- Ga4PdY (Cmcm, No. 63): r²SCAN elastic stiffness C11 151 GPa, elastic stiffness C12 56.5 GPa, elastic stiffness C13 77.6 GPa, elastic stiffness C22 190 GPa, elastic stiffness C23 57.0 GPa, elastic stiffness C33 132 GPa
- Mo2Nb3W2 (P-1, No. 2): r²SCAN elastic stiffness C45 -19.0 GPa, elastic stiffness C46 -23.2 GPa, elastic stiffness C56 -2.4 GPa
- FeSb2F12 (P-1): r2SCAN+U+rVV10 elastic stiffness C11 41.2 GPa, elastic stiffness C12 18.1 GPa, elastic stiffness C13 16.2 GPa, elastic stiffness C22 58.8 GPa, elastic stiffness C23 17.9 GPa, elastic stiffness C33 42.3 GPa
- Rb2U3O8(IO3)4 (P-1): r²SCAN elastic stiffness C44 17.1 GPa, elastic stiffness C55 19.4 GPa, elastic stiffness C66 15.1 GPa, elastic stiffness C14 -4.5 GPa, elastic stiffness C15 -6.0 GPa, elastic stiffness C16 4.6 GPa
- Hf3Mn2S8 (C2/m, No. 12): r²SCAN elastic stiffness C44 37.0 GPa, elastic stiffness C55 29.0 GPa, elastic stiffness C66 15.4 GPa, elastic stiffness C15 19.8 GPa, elastic stiffness C25 1.6 GPa, elastic stiffness C35 10.3 GPa
- F8Nb2O (P2/c, No. 13): r2SCAN+rVV10 elastic stiffness C11 23.2 GPa, elastic stiffness C12 7.9 GPa, elastic stiffness C13 18.7 GPa, elastic stiffness C22 32.1 GPa, elastic stiffness C23 7.6 GPa, elastic stiffness C33 32.7 GPa
- Ag4Al4Ba (P42/nmc, No. 137): r²SCAN elastic stiffness C11 80.4 GPa, elastic stiffness C12 66.2 GPa, elastic stiffness C13 53.3 GPa, elastic stiffness C33 142 GPa, elastic stiffness C44 15.2 GPa, elastic stiffness C66 34.1 GPa
- Ag2AuSr2 (C2/m, No. 12): r²SCAN elastic stiffness C11 56.9 GPa, elastic stiffness C12 28.8 GPa, elastic stiffness C13 26.2 GPa, elastic stiffness C22 63.2 GPa, elastic stiffness C23 34.8 GPa, elastic stiffness C33 53.4 GPa
- FeTi2O5 (Cmcm): r2SCAN+U elastic stiffness C11 312 GPa, elastic stiffness C12 163 GPa, elastic stiffness C13 123 GPa, elastic stiffness C22 285 GPa, elastic stiffness C23 111 GPa, elastic stiffness C33 282 GPa
- FeO4SnZn (P4122, No. 91): r2SCAN+U elastic stiffness C11 246 GPa, elastic stiffness C12 101 GPa, elastic stiffness C13 143 GPa, elastic stiffness C33 170 GPa, elastic stiffness C44 73.1 GPa, elastic stiffness C66 35.3 GPa
- Co3FeN (Pm-3m, No. 221): r²SCAN elastic stiffness C11 427 GPa, elastic stiffness C12 139 GPa, elastic stiffness C44 96.8 GPa
- AlGaMgTe4 (I-4, No. 82): r2SCAN+rVV10 elastic stiffness C16 0.9 GPa
- titanium nitride fluoride (Pmmn, No. 59): r2SCAN+rVV10 elastic stiffness C44 19.8 GPa, elastic stiffness C55 31.3 GPa, elastic stiffness C66 135 GPa
- Co3Fe4O24P6 (P-1, No. 2): r2SCAN+U elastic stiffness C44 56.7 GPa, elastic stiffness C55 58.2 GPa, elastic stiffness C66 55.5 GPa, elastic stiffness C14 -10.5 GPa, elastic stiffness C15 -10.1 GPa, elastic stiffness C16 0.6 GPa
- GeS2Sn (P21/m, No. 11): r2SCAN+rVV10 elastic stiffness C44 25.4 GPa, elastic stiffness C55 21.1 GPa, elastic stiffness C66 40.4 GPa, elastic stiffness C15 -1.5 GPa, elastic stiffness C25 2.6 GPa, elastic stiffness C35 1.2 GPa
- Cu2(CH4N2S)(CN)2 (P21, No. 4): r²SCAN elastic stiffness C46 -1.4 GPa
- Al2Ba2LaP4 (C2/m, No. 12): r2SCAN+rVV10 elastic stiffness C44 18.7 GPa, elastic stiffness C55 24.7 GPa, elastic stiffness C66 40.0 GPa, elastic stiffness C15 1.8 GPa, elastic stiffness C25 3.0 GPa, elastic stiffness C35 4.9 GPa
- beta-Cl3NY2 (C2/m, No. 12): r²SCAN elastic stiffness C11 26.9 GPa, elastic stiffness C12 14.9 GPa, elastic stiffness C13 11.1 GPa, elastic stiffness C22 99.3 GPa, elastic stiffness C23 21.4 GPa, elastic stiffness C33 98.2 GPa
- Ba2F8Sn (C2/m, No. 12): r²SCAN elastic stiffness C46 6.7 GPa
- La2PtGa2 (C2/m): r²SCAN elastic stiffness C46 2.4 GPa
- Ni3Sc8 (C2/m, No. 12): r²SCAN elastic stiffness C46 4.1 GPa
- Bi2AlTe2BrCl4 (C2/c): r2SCAN+rVV10 elastic stiffness C11 44.1 GPa, elastic stiffness C12 9.1 GPa, elastic stiffness C13 12.8 GPa, elastic stiffness C22 46.2 GPa, elastic stiffness C23 21.2 GPa, elastic stiffness C33 29.0 GPa
- Al11Mg17Pt (Cm, No. 8): r²SCAN elastic stiffness C11 108 GPa, elastic stiffness C12 30.8 GPa, elastic stiffness C13 36.4 GPa, elastic stiffness C22 90.2 GPa, elastic stiffness C23 52.5 GPa, elastic stiffness C33 84.8 GPa
- Li2N5Ta3 (C2/m, No. 12): r²SCAN elastic stiffness C44 172 GPa, elastic stiffness C55 165 GPa, elastic stiffness C66 162 GPa, elastic stiffness C15 9.6 GPa, elastic stiffness C25 13.1 GPa, elastic stiffness C35 33.1 GPa